Calculated properties

Compound & Symmetry & Method & Electron effective mass [m_e] \\
\hline
BaMoO8PbW & I-4, tetragonal & SCAN & 1.96 \\
O3SYb4 & Pm-3m, cubic & revTPSS & 0.39 \\